First-principles data

1. Mg$_{4}$Zn$_{4}$S$_{7}$Se in P3m1, #156: GGA-PBEsol lowest optical phonon at the zone centre (negative if imaginary) 26.73 cm⁻¹